orthorhombic LaPdSn2 [#63] | DFT-r2SCAN | mean Bader charge (La): 1.53 e | mean Bader charge (Pd): -1.02 e | mean Bader charge (Sn): -0.26 e
Ta2FeAl3 [P63/mmc] | DFT-r2SCAN | states at Fermi level with spin-orbit coupling: 0.36 per eV per atom | cohesive energy with spin-orbit coupling: 5.44 eV/atom